First-principles data

| compound | space group | case | functional | ⟨dNN⟩ [Å] | slab thickness d between the centres of the outermost atoms [Å] | separation of the closest pair of atoms [Å] |
|---|---|---|---|---|---|---|
| Sc5Co4Cu (110) | P4/mmm, tetragonal | 6.5 Å film | DFT (r2SCAN) | 2.610 | 4.465 | 2.479 |
| Pd5NiGeSi2 | Amm2 | (010) surface, 16.9 Å film | DFT (r2SCAN) | 2.382 | 15.26 | 2.289 |